First-principles data

Formula; System; Method; Remark; Infrared band strength per cell, summed over the two in-plane axes [km/mol]
Q³ α-cristobalite SiO2(101) surface (4.9 SiOH nm⁻²); band of the wag of CH2 bonded to C and N (one mode per cell) at the reacting site before the step O-Hf(NEtMe)(OH)2* + H2O → O-Hf(OH)3* + HNEtMe (earlier: Hf(NEtMe)4 binds at O-H and loses NEtMe as HNEtMe, then H2O replaces the grafted group's NEtMe with OH, releasing HNEtMe (twice)), 1.6 nm² cell; DFT-PBEsol; "not checked against measurements; rough, from few k-points"; 2.7